DFT results

a single gas-phase pair of neutral Te and Bi atoms (lowest electronic state found, head-on collision, vs. center-of-mass energy) was studied in scalar-relativistic r2SCAN (remark: not checked against measurements), where its minimum interatomic separation R_min in a collision at 300 eV equals 1.056 angstrom, its minimum interatomic separation R_min in a collision at 1000 eV equals 0.791 angstrom and its minimum interatomic separation R_min in a collision at 3000 eV equals 0.579 angstrom.

a single gas-phase pair of neutral Ca and Te atoms (lowest electronic state found, head-on collision, vs. center-of-mass energy) was studied in scalar-relativistic Hartree-Fock (remark: not checked against measurements), where its minimum interatomic separation R_min in a collision at 1000 eV equals 0.608 angstrom and its minimum interatomic separation R_min in a collision at 3000 eV equals 0.4154 angstrom.

a single gas-phase pair of neutral Sc and Ba atoms (lowest electronic state found, head-on collision, vs. center-of-mass energy) was studied in scalar-relativistic MP2 (remark: not checked against measurements), where its minimum interatomic separation R_min in a collision at 10 eV equals 1.798 angstrom, its minimum interatomic separation R_min in a collision at 30 eV equals 1.494 angstrom, its minimum interatomic separation R_min in a collision at 100 eV equals 1.157 angstrom, its minimum interatomic separation R_min in a collision at 300 eV equals 0.877 angstrom, its minimum interatomic separation R_min in a collision at 1000 eV equals 0.613 angstrom and its minimum interatomic separation R_min in a collision at 3000 eV equals 0.4285 angstrom.

an isolated pair of neutral Rh atoms (lowest electronic state found, head-on collision, by centre-of-mass energy) was studied in scalar-relativistic MP2 (remark: not checked against measurements; far from CCSD(T), as second order isn't enough), where its minimum interatomic separation R_min in a collision at 1 eV equals 1.669 angstrom, its minimum interatomic separation R_min in a collision at 3 eV equals 1.625 angstrom and its minimum interatomic separation R_min in a collision at 10 eV equals 1.519 angstrom.

Within scalar-relativistic CCSD(T), a single gas-phase pair of neutral Mn and Se atoms (lowest electronic state found, head-on collision, vs. center-of-mass energy) (remark: not checked against measurements) is found to have a minimum interatomic separation R_min in a collision at 1 eV of 1.744 angstrom, a minimum interatomic separation R_min in a collision at 3 eV of 1.662 angstrom, a minimum interatomic separation R_min in a collision at 10 eV of 1.495 angstrom, a minimum interatomic separation R_min in a collision at 30 eV of 1.279 angstrom, a minimum interatomic separation R_min in a collision at 300 eV of 0.788 angstrom and a minimum interatomic separation R_min in a collision at 1000 eV of 0.552 angstrom.

Within scalar-relativistic r2SCAN, a single gas-phase pair of neutral Li and Co atoms (lowest electronic state found, head-on collision, vs. center-of-mass energy) (remark: not checked against measurements) is found to have a minimum interatomic separation R_min in a collision at 300 eV of 0.4157 angstrom, a minimum interatomic separation R_min in a collision at 1000 eV of 0.2599 angstrom and a minimum interatomic separation R_min in a collision at 3000 eV of 0.1512 angstrom.

a single gas-phase pair of neutral Mg and Sb atoms (lowest electronic state found, head-on collision, vs. center-of-mass energy) was studied in scalar-relativistic LDA (remark: not checked against measurements), where its minimum interatomic separation R_min in a collision at 1 eV equals 2.024 angstrom, its minimum interatomic separation R_min in a collision at 3 eV equals 1.871 angstrom, its minimum interatomic separation R_min in a collision at 10 eV equals 1.607 angstrom, its minimum interatomic separation R_min in a collision at 30 eV equals 1.306 angstrom, its minimum interatomic separation R_min in a collision at 100 eV equals 1.007 angstrom and its minimum interatomic separation R_min in a collision at 300 eV equals 0.772 angstrom.

an isolated pair of neutral He and Fe atoms (lowest electronic state found, head-on collision, by centre-of-mass energy) was studied in scalar-relativistic LDA (remark: not checked against measurements), where its minimum interatomic separation R_min in a collision at 1000 eV equals 0.2188 angstrom and its minimum interatomic separation R_min in a collision at 3000 eV equals 0.1177 angstrom.

Within scalar-relativistic PBE0, a single gas-phase pair of neutral As and Pt atoms (lowest electronic state found, head-on collision, vs. center-of-mass energy) (remark: not checked against measurements; lacks spin-orbit coupling, which matters here) is found to have a minimum interatomic separation R_min in a collision at 1 eV of 1.742 angstrom, a minimum interatomic separation R_min in a collision at 3 eV of 1.685 angstrom, a minimum interatomic separation R_min in a collision at 10 eV of 1.560 angstrom, a minimum interatomic separation R_min in a collision at 30 eV of 1.383 angstrom and a minimum interatomic separation R_min in a collision at 100 eV of 1.148 angstrom.

Within scalar-relativistic PBE0, a single gas-phase pair of neutral Se and Xe atoms (lowest electronic state found, head-on collision, vs. center-of-mass energy) (remark: not checked against measurements) is found to have a minimum interatomic separation R_min in a collision at 1 eV of 2.326 angstrom, a minimum interatomic separation R_min in a collision at 3 eV of 2.063 angstrom, a minimum interatomic separation R_min in a collision at 10 eV of 1.790 angstrom, a minimum interatomic separation R_min in a collision at 30 eV of 1.524 angstrom, a minimum interatomic separation R_min in a collision at 100 eV of 1.210 angstrom and a minimum interatomic separation R_min in a collision at 300 eV of 0.933 angstrom.

Within scalar-relativistic CCSD(T), an isolated pair of neutral Mg and Rb atoms (lowest electronic state found, head-on collision, by centre-of-mass energy) (remark: not checked against measurements) is found to have a minimum interatomic separation R_min in a collision at 1 eV of 2.759 angstrom, a minimum interatomic separation R_min in a collision at 3 eV of 2.251 angstrom, a minimum interatomic separation R_min in a collision at 10 eV of 1.708 angstrom, a minimum interatomic separation R_min in a collision at 30 eV of 1.346 angstrom, a minimum interatomic separation R_min in a collision at 100 eV of 0.984 angstrom and a minimum interatomic separation R_min in a collision at 300 eV of 0.714 angstrom.

Within scalar-relativistic CCSD(T), a single gas-phase pair of neutral Ba and Os atoms (lowest electronic state found, head-on collision, vs. center-of-mass energy) (remark: not checked against measurements; lacks spin-orbit coupling, which matters here) is found to have a minimum interatomic separation R_min in a collision at 1 eV of 1.946 angstrom, a minimum interatomic separation R_min in a collision at 3 eV of 1.858 angstrom, a minimum interatomic separation R_min in a collision at 10 eV of 1.697 angstrom, a minimum interatomic separation R_min in a collision at 30 eV of 1.505 angstrom and a minimum interatomic separation R_min in a collision at 100 eV of 1.257 angstrom.

Within scalar-relativistic CCSD(T), a single gas-phase pair of neutral Mg and Cd atoms (lowest electronic state found, head-on collision, vs. center-of-mass energy) (remark: not checked against measurements) is found to have a minimum interatomic separation R_min in a collision at 1 eV of 2.379 angstrom, a minimum interatomic separation R_min in a collision at 3 eV of 2.018 angstrom, a minimum interatomic separation R_min in a collision at 10 eV of 1.619 angstrom, a minimum interatomic separation R_min in a collision at 30 eV of 1.297 angstrom, a minimum interatomic separation R_min in a collision at 100 eV of 1.008 angstrom and a minimum interatomic separation R_min in a collision at 300 eV of 0.757 angstrom.

Within scalar-relativistic MP2, a single gas-phase pair of neutral Sc and Pt atoms (lowest electronic state found, head-on collision, vs. center-of-mass energy) (remark: not checked against measurements; lacks spin-orbit coupling, which matters here; far from CCSD(T), as second order isn't enough) is found to have a minimum interatomic separation R_min in a collision at 1 eV of 1.607 angstrom, a minimum interatomic separation R_min in a collision at 3 eV of 1.562 angstrom and a minimum interatomic separation R_min in a collision at 10 eV of 1.458 angstrom.

a single gas-phase pair of neutral Pd and Sb atoms (lowest electronic state found, head-on collision, vs. center-of-mass energy) was studied in scalar-relativistic r2SCAN (remark: not checked against measurements), where its minimum interatomic separation R_min in a collision at 1 eV equals 1.934 angstrom, its minimum interatomic separation R_min in a collision at 3 eV equals 1.851 angstrom, its minimum interatomic separation R_min in a collision at 10 eV equals 1.686 angstrom, its minimum interatomic separation R_min in a collision at 30 eV equals 1.479 angstrom, its minimum interatomic separation R_min in a collision at 100 eV equals 1.222 angstrom and its minimum interatomic separation R_min in a collision at 300 eV equals 0.970 angstrom.

a single gas-phase pair of neutral Ni and Sb atoms (lowest electronic state found, head-on collision, vs. center-of-mass energy) was studied in scalar-relativistic r2SCAN (remark: not checked against measurements), where its minimum interatomic separation R_min in a collision at 1 eV equals 1.821 angstrom, its minimum interatomic separation R_min in a collision at 3 eV equals 1.728 angstrom, its minimum interatomic separation R_min in a collision at 10 eV equals 1.560 angstrom, its minimum interatomic separation R_min in a collision at 30 eV equals 1.347 angstrom, its minimum interatomic separation R_min in a collision at 100 eV equals 1.095 angstrom and its minimum interatomic separation R_min in a collision at 300 eV equals 0.864 angstrom.

Within scalar-relativistic ωB97M-V, a single gas-phase pair of neutral Cs and Bi atoms (lowest electronic state found, head-on collision, vs. center-of-mass energy) (remark: not checked against measurements) is found to have a minimum interatomic separation R_min in a collision at 300 eV of 1.072 angstrom, a minimum interatomic separation R_min in a collision at 1000 eV of 0.799 angstrom and a minimum interatomic separation R_min in a collision at 3000 eV of 0.584 angstrom.

an isolated pair of neutral Ga and Re atoms (lowest electronic state found, head-on collision, by centre-of-mass energy) was studied in scalar-relativistic PBE0 (remark: not checked against measurements; lacks spin-orbit coupling, which matters here), where its minimum interatomic separation R_min in a collision at 1 eV equals 1.915 angstrom, its minimum interatomic separation R_min in a collision at 3 eV equals 1.809 angstrom, its minimum interatomic separation R_min in a collision at 10 eV equals 1.617 angstrom, its minimum interatomic separation R_min in a collision at 30 eV equals 1.393 angstrom and its minimum interatomic separation R_min in a collision at 100 eV equals 1.118 angstrom.

a single gas-phase pair of neutral Li and Xe atoms (lowest electronic state found, head-on collision, vs. center-of-mass energy) was studied in scalar-relativistic PBE0 (remark: not checked against measurements), where its minimum interatomic separation R_min in a collision at 1000 eV equals 0.3426 angstrom and its minimum interatomic separation R_min in a collision at 3000 eV equals 0.2079 angstrom.

a single gas-phase pair of neutral Y and Xe atoms (lowest electronic state found, head-on collision, vs. center-of-mass energy) was studied in scalar-relativistic r2SCAN (remark: not checked against measurements), where its minimum interatomic separation R_min in a collision at 1000 eV equals 0.707 angstrom and its minimum interatomic separation R_min in a collision at 3000 eV equals 0.500 angstrom.

a single gas-phase pair of neutral V and Hf atoms (lowest electronic state found, head-on collision, vs. center-of-mass energy) was studied in scalar-relativistic MP2 (remark: not checked against measurements; lacks spin-orbit coupling, which matters here; far from CCSD(T), as second order isn't enough), where its minimum interatomic separation R_min in a collision at 10 eV equals 1.393 angstrom and its minimum interatomic separation R_min in a collision at 30 eV equals 1.244 angstrom.

Within scalar-relativistic r2SCAN, a single gas-phase pair of neutral K and Xe atoms (lowest electronic state found, head-on collision, vs. center-of-mass energy) (remark: not checked against measurements) is found to have a minimum interatomic separation R_min in a collision at 1 eV of 2.702 angstrom, a minimum interatomic separation R_min in a collision at 3 eV of 2.352 angstrom, a minimum interatomic separation R_min in a collision at 10 eV of 1.956 angstrom, a minimum interatomic separation R_min in a collision at 30 eV of 1.582 angstrom, a minimum interatomic separation R_min in a collision at 100 eV of 1.192 angstrom and a minimum interatomic separation R_min in a collision at 300 eV of 0.879 angstrom.

Within scalar-relativistic ωB97M-V, a single gas-phase pair of neutral O and Bi atoms (lowest electronic state found, head-on collision, vs. center-of-mass energy) (remark: not checked against measurements) is found to have a minimum interatomic separation R_min in a collision at 300 eV of 0.731 angstrom, a minimum interatomic separation R_min in a collision at 1000 eV of 0.511 angstrom and a minimum interatomic separation R_min in a collision at 3000 eV of 0.343 angstrom.

a single gas-phase pair of neutral Si and Fe atoms (lowest electronic state found, head-on collision, vs. center-of-mass energy) was studied in scalar-relativistic MP2 (remark: not checked against measurements; far from CCSD(T), as second order isn't enough), where its minimum interatomic separation R_min in a collision at 1 eV equals 1.530 angstrom, its minimum interatomic separation R_min in a collision at 3 eV equals 1.443 angstrom, its minimum interatomic separation R_min in a collision at 10 eV equals 1.305 angstrom and its minimum interatomic separation R_min in a collision at 30 eV equals 1.105 angstrom.